{"compound": "diamond (carbon)", "system": "Ag_{C}, charge +1, spin 1, about C3v symmetry, nucleus: C with 4 C at 1.53 to 1.56 Å, 2.55 Å from the atom with the most spin, mean of 3 alike", "method": "HSE06 hybrid DFT", "principal ¹³C hyperfine value (smallest in size) [MHz]": 4.88, "principal ¹³C hyperfine value (middle in size) [MHz]": 6.30, "principal ¹³C hyperfine value (largest in size) [MHz]": 6.79, "core-polarization part of the isotropic ¹³C hyperfine coupling [MHz]": -1.03}
{"compound": "rearranged form of α-cristobalite SiO2(101) with NH2, after replacing 3.7 NH2 per nm² by F", "system": "reaction NH2(surface) + 1/2 F2(g) → F(surface) + 1/2 N2(g) + H2(g), 1.63 nm² cell", "method": "rev-vdW-DF2//r2SCAN+rVV10", "remark": "not checked against measurements; the surface is metastable, as it has a lower form", "mean reaction energy (from zero up to this coverage) [eV]": -2.62}
{"compound": "2H-MoTe2 (monolayer, free-standing), defect: CH3_Te", "method": "r2SCAN+rVV10", "remark": "the same atoms are lower as another defect; such values missed their lab check", "transition level above valence band (+1/0) [eV]": 0.55, "transition level below conduction band (+1/0) [eV]": 0.62, "transition level relative to the vacuum level (+1/0) [eV]": -4.52, "transition level above valence band (0/-1) [eV]": 1.13, "transition level below conduction band (0/-1) [eV]": 0.04, "transition level relative to the vacuum level (0/-1) [eV]": -3.94}
{"compound": "two-step (AB) thermal ALD of W on single-crystal W(110), A = W(C6H6)2, B = (CH3)3CNH2", "system": "doses: 10 Pa for 2 s then 100 Pa for 10 s, with 5 s purges", "method": "a mean-field microkinetic model on r2SCAN+rVV10//rev-vdW-DF2 (worse than guessing on published processes)", "remark": "this model missed its lab check; the model has no sink for the precursor's carbon, so any that stays limits growth; no growth of W, with solid WC favoured; that may be false, as this functional puts deposition too far uphill; the lack of growth may be false, as a ligand can't leave in the model", "net W growth per cycle (100 °C) [atoms/nm²]": 0.00}
{"compound": "InMe3 adsorbed on 4H-SiC(000-1), with one H on each top C atom", "system": "intact molecule, surface coverage 1.02 nm^-2", "method": "r2SCAN+rVV10", "deformation energy of the surface [eV]": 0.01, "deformation energy of the adsorbate [eV]": 0.01, "interaction energy of the deformed adsorbate and surface [eV]": -0.53, "nonlocal dispersion term of the adsorption energy [eV]": -0.35}
{"compound": "amorphous indium gallium zinc oxide with an atomic ratio of In:Ga:Zn = 1:3:2", "system": "Ga atom (with a share of the trapped electrons; neighbours O at 1.87, 2.02 and 2.03 Å; nearest metal Zn at 2.43 Å; 2.48 Å from the defect) at interstitial H (charge -1; as a hydroxyl; nearest metals Ga at 2.5 Å, Zn at 2.5 Å, Zn at 2.6 Å, Ga at 2.7 Å and In at 2.9 Å)", "method": "HSE06 on r2SCAN geometries", "remark": "such values missed their lab check; a learned potential made the glass; metals trap two of the electrons, and in HSE06 such forms are almost never as stable as charge +1; includes a lasting rearrangement of the glass", "quadrupole coupling C_Q of ⁷¹Ga [MHz]": -43.3, "field-gradient asymmetry η": 0.07}
{"compound": "coherent, periodic (110) multilayer of perovskite-phase SrTiO3 and CaTiO3", "system": "cation planes per layer: 2 and 2 alternating, stress: 0, space group: P-1, axes: pseudocubic, a ≤ b", "method": "r2SCAN+rVV10", "remark": "not checked against measurements", "lattice constant a [Å]": 3.847, "lattice constant b [Å]": 3.857, "lattice constant c [Å]": 3.864, "volume per formula unit [Å³]": 57.33, "mean bond angle at the anions that join octahedra [degrees]": 161.6, "largest deviation of a cell angle from 90° [degrees]": 0.1}
{"compound": "o-ZrO2 (Pca2_1) anion-codoped with N (1.56% of the anion sites) and H (1.56% of the anion sites)", "system": "Zr32O62NH periodic cell, no epitaxial constraint, relaxed lattice", "method": "r2SCAN+rVV10", "remark": "not checked against measurements", "mean optical permittivity": 5.13}
{"compound": "amorphous InGaO_x (In/Ga = 1/5)", "system": "Ga atom (bonded to 4 O; 2.57 Å from the defect) at interstitial H (charge -1; as a hydroxyl; nearest metals Ga at 2.6 Å, Ga at 2.6 Å, Ga at 2.8 Å, Ga at 2.8 Å and In at 3.0 Å)", "method": "r2SCAN meta-GGA", "remark": "not checked against measurements; a learned potential made the glass; the structure isn't a minimum in HSE06; metals trap two of the electrons, and in HSE06 such forms are almost never as stable as charge +1; includes a lasting rearrangement of the glass; without the cell's charged background, about 0.2 eV higher per unit of positive charge; with the core hole its sign may differ", "initial-state Ga 1s binding-energy shift (relative to its element's mean in the defect-free film) [eV]": 0.03, "initial-state Ga 1s binding-energy shift (relative to the same atom without the defect) [eV]": 0.08}
{"compound": "uncovered (111) face of platinum", "system": "C atom (bonded to H and 2 C, and to Pt of the surface; one of 3 alike) of intact adsorbed pyridine, θ = 0.94 nm⁻²", "method": "PBEsol ΔSCF on r2SCAN+rVV10 geometries", "remark": "its lab check passed, but had no case like this", "core-level C 1s binding energy (from the Fermi level, calibrated to one measured line) [eV]": 284.43}
{"compound": "the reaction RuCp2* → Ru(Cp)* + (Cp)* on Ru(0001) precovered with 7.5 CO per nm²", "system": "1.59 nm² cell", "method": "harmonic transition-state theory on optB88-vdW//rev-vdW-DF2", "remark": "the same calculation in rev-vdW-DF2 missed its lab check on clean surfaces' barriers; any barrier to entering the layer is left out; DFT didn't follow the whole path; may be too fast, as any rise to the separated fragments isn't counted", "log10 of the reaction probability per collision from the gas (300 °C, if the layer doesn't block it)": -1.7}
{"compound": "cubic Y2O3", "space_group": "Ia-3", "system": "Fe on Y's site, charge +2, spin 3/2, on the Y site with 6 O at a mean 2.28 Å, about S6 symmetry, nucleus: Y with 6 O at 2.21 to 2.42 Å, 3.47 Å from the atom with the most spin, mean of 6 alike", "method": "DD-PBE0 on HSE06 geometries", "net spin on the atom (in its Voronoi cell) [electrons]": 0.004}
{"compound": "Zr(cyclo[CCHCHCHCH])Cl3 adsorbed on Al-terminated D023-ZrAl3(110)", "method": "rev-vdW-DF2", "net Bader charge on the adsorbate [e]": -2.10, "work function change on adsorption (one adsorbate per 1.47 nm²) [eV]": -0.22, "highest harmonic wavenumber of the adsorbate [cm-1]": 3142}
{"compound": "Sn on W's site in amorphous WSi2", "system": "mean over sites", "method": "r2SCAN meta-GGA", "remark": "not checked against measurements; a learned potential made the glass", "substitution energy (against bulk Sn and bulk W) [eV]": 2.64}
{"compound": "gas-phase formation of SiCl(CH3)2(OCH2CH3) and CH4 from SiCl(CH3)3 and CH3CH2OH by protonolysis", "method": "r2SCAN-D4//ωB97X-D3(BJ)", "reaction enthalpy at 298 K [kJ/mol]": -114.9}
{"compound": "CHC(O)CO(a) → CHC(C)O(a) + O(a) on the Ir(100) facet", "method": "harmonic transition-state theory on rev-vdW-DF2", "remark": "this method missed its lab check on barriers", "log10 of the forward rate constant in s⁻¹ (200 °C)": 4.1, "log10 of the forward rate constant in s⁻¹ (300 °C)": 5.6, "log10 of the forward rate constant in s⁻¹ (400 °C)": 6.6, "log10 of the backward rate constant in s⁻¹ (300 °C, per site at unit coverages)": 5.4}
{"compound": "[Co(C4H3O6)(H2O)3]⁰(aq)", "system": "octahedral, singlet, ligand bound by 1 alcohol O and 2 carboxyl O, protonated at alcohol O; ligand, in any protonation state: L-tartrate", "method": "ωB97M-V/SMD//B3LYP-D4 with no outer waters", "intrinsic atomic orbital charge on Co [e]": 1.44, "intrinsic atomic orbital charge on the L-tartrate ligand [e]": -1.95, "mean intrinsic atomic orbital charge per water ligand [e]": 0.17, "intrinsic atomic orbital charge on the most positive H [e]": 0.444}
{"compound": "amorphous GaZnO_x (Ga/Zn = 2/1)", "system": "O atom (neighbours Ga at 1.90 Å (which has 3 O), Zn at 1.99 Å (4 O), Ga at 2.14 Å (5 O), Zn at 2.15 Å (4 O); 5.56 Å from the defect) at an O vacancy holding one H (charge 0; as H on metal; the missing O was bonded to 2 Ga and 1 Zn; nearest metals Ga at 1.8 Å, Ga at 1.8 Å, Zn at 2.2 Å, Ga at 3.0 Å and Zn at 3.1 Å)", "method": "LAK on r2SCAN geometries", "remark": "a learned potential made the glass; this form is never the stable one in HSE06", "net s spin on the atom (in its PAW sphere) [electrons]": 0.005, "net p spin on the atom (in its PAW sphere) [electrons]": 0.053}
{"compound": "Ga2O3 in the amorphous state", "system": "O atom (bonded to 3 Ga; 2.24 Å from the defect) at an O vacancy (charge +2; the missing O was bonded to 3 Ga; nearest metals Ga at 1.7 Å, Ga at 2.1 Å, Ga at 2.8 Å, Ga at 3.1 Å and Ga at 3.6 Å)", "method": "LAK on r2SCAN geometries", "remark": "such values missed their lab check; a learned potential made the glass; includes a lasting rearrangement of the glass; the sign means little, as η is near 1", "quadrupole coupling C_Q of ¹⁷O [MHz]": 3.48}
{"compound": "hydroxylated wurtzite ZnO(0001), with 5.6 bridging OH per nm²", "system": "C atom (in C5H15N2Sn; bonded to 3 H and Sn) of the adsorbed product of the step O-H* + SnMe(NMe2)3 → O-SnMe(NMe2)2* + HNMe2, coverage 0.92 per nm²", "method": "r2SCAN ΔSCF on r2SCAN+rVV10 geometries", "remark": "not checked against measurements; the slab has an unscreened polarization field; the product may have lower forms", "core-level C 1s binding-energy shift (relative to C bonded to 3 H and Sn in gaseous SnMe(NMe2)3) [eV]": -3.02, "initial-state part of the C 1s shift (relative to C bonded to 3 H and Sn in gaseous SnMe(NMe2)3) [eV]": -1.80, "final-state (screening) part of the C 1s shift (relative to C bonded to 3 H and Sn in gaseous SnMe(NMe2)3) [eV]": -1.22}
{"compound": "the gas-phase protolysis AlH(CH3)2 + CH3SH → Al(CH3S)(CH3)2 + H2", "method": "ωB97M-V//ωB97X-D3(BJ)", "Eckart tunneling factor at the highest transition state (100 °C)": 1, "Eckart tunneling factor at the highest transition state (200 °C)": 1, "Eckart tunneling factor at the highest transition state (300 °C)": 1, "Eckart tunneling factor at the highest transition state (400 °C)": 1}
{"compound": "La2Si2O7 in the amorphous state", "system": "one N2 molecule, bottleneck geometry for a single cell: centre to nearest atom of the empty glass 1.9 Å, shortest guest–glass separation N···O 2.39 Å", "method": "r2SCAN on r2SCAN+rVV10 geometries", "remark": "not checked against measurements; a learned potential made the glass; bonds of the glass change; what the saddle joins is unconfirmed; a lower path may be missing; the top is approximate, as no saddle converged", "barrier to permeation (highest point of the easiest path through the glass, relative to the free gas) [eV]": 2.52, "barrier to diffusion (highest point of the easiest path through the glass, relative to the lowest site) [eV]": 1.91}
{"compound": "gaseous AlMe2(OtBu)", "system": "name: (tert-butoxo)dimethylaluminium", "method": "binary-encounter-Bethe (BEB) theory on G0W0 levels//ωB97X-D3(BJ)", "remark": "this method missed its lab check", "peak total electron-impact ionization cross section [Å²]": 23.0}
{"compound": "the aqueous cleavage of the Si-N bond of SiF3-NHSiH3 (a cluster model of silicon nitride) by OH⁻", "system": "4 further explicit waters, etchant at 1 mol/L, associative path", "method": "ωB97M-V/SMD//B3LYP-D4", "remark": "this method missed its lab check", "electronic energy of the fourth transition state relative to the separated reactants (Si-N breaks) [kJ/mol]": -110.2, "electronic energy of the product complex relative to the separated reactants [kJ/mol]": -173.8}